DFT results

Within DFT (PBE), orthorhombic NaGe₂N₃ (Cmc2₁, No. 36) (-2.25% uniaxial strain along [010], other dimensions held) is found to have a calculated VBM–CBM gap of 2.48 eV. TiWAl6 (P4/mmm) was studied in DFT (r2SCAN), where its elastic constant C33 equals 288.8 GPa, its elastic constant C44 equals 113.8 GPa, its VRH Poisson's ratio equals 0.192, its longitudinal sound velocity v_l (polycrystalline) equals 7.185 km/s, its S-wave velocity of the polycrystalline material equals 4.435 km/s and its Debye temperature from elastic wave velocities equals 588.9 K. trigonal ordered InAs₀.₅P₀.₅ (P3m1, No. 156) (+2% biaxial strain in the (0001) plane) was studied in GFN1-xTB (tight binding), where its volume equals 28.0 Å^3/atom. Within PET-MAD-S 1.6+D3(BJ) (machine-learned potential), orthorhombic ordered Zr₀.₅Hf₀.₂₅Ti₀.₂₅O₂ (Immm, No. 71) (-1.6% biaxial strain in the (001) plane) is found to have a strain energy of 12.20 meV per atom and an average of the two in-plane principal stresses (tension taken as positive) of -10.45 GPa. orthorhombic tridymite (silicon(IV) oxide) (C222₁, No. 20) (-1.5% uniaxial strain along [010]) was studied in SevenNet-0+D3(BJ) (machine-learned potential), where its strain energy equals 0.762 meV per atom and its axial stress under uniaxial loading (tensile positive) equals -1.111 GPa. Within DFT (PBE), tetragonal NbW₂ (I4/mmm, No. 139) (remark: without LO-TO splitting) is found to have a highest phonon wavenumber at q = 0 (without LO–TO splitting) of 245 1/cm. cubic Ni₂AuSn (Pm3̄m, No. 221) was studied in MACE-MPA-0 (machine-learned potential), where its formation energy from the elements equals -0.06 eV atom⁻¹. Within PET-MAD-S 1.6 (machine-learned potential), trigonal ScGaAlN₃ (P3m1, No. 156) is found to have a B_0 of 237 GPa.